Calculated properties

We ran r2SCAN on kappa-phase Hf9Mo4Fe and found that its modulus of elasticity in shear is 48 GPa and its Young's modulus is 130 GPa.
We ran r2SCAN on Ba2SrZn2P4 (space group C2/m) and found that its modulus of elasticity in shear is 33 GPa and its Young's modulus is 82 GPa.
When CaFeSi2O6 hedenbergite is calculated with r2SCAN, the modulus of elasticity in shear is 57 GPa and the Young's modulus is 147 GPa. In the lab, it shows a shear modulus of 61 GPa (hedenbergite).
When Mn6Co5Ge (space group Pmmm) is calculated with r2SCAN, the modulus of elasticity in shear is 102 GPa and the Young's modulus is 253 GPa.
We ran r²SCAN+U on V4O9 (space group Pnma) and found that its modulus of elasticity in shear is 46 GPa and its Young's modulus is 123 GPa.
When Rh2Au (space group P-3m1) is calculated with r2SCAN, the modulus of elasticity in shear is 85 GPa and the Young's modulus is 227 GPa.
We ran r2SCAN on Sc2MgGe2 (space group P4/mbm) and found that its modulus of elasticity in shear is 68 GPa and its Young's modulus is 161 GPa.
When Zn2SeS (space group P3m1) is calculated with r²SCAN+rVV10, the modulus of elasticity in shear is 32 GPa and the Young's modulus is 83 GPa.
When Ta6W5Fe (space group Immm) is calculated with r2SCAN, the modulus of elasticity in shear is 90 GPa and the Young's modulus is 240 GPa.
We ran r2SCAN on Nb5W3 (space group R-3m) and found that its modulus of elasticity in shear is 59 GPa and its Young's modulus is 163 GPa.
We ran r2SCAN on SrZn2Sb2 (space group P-3m1) and found that its modulus of elasticity in shear is 19 GPa and its Young's modulus is 51 GPa.
We ran r2SCAN on Y5Ge3 (space group P6_3/mcm) and found that its modulus of elasticity in shear is 56 GPa and its Young's modulus is 133 GPa.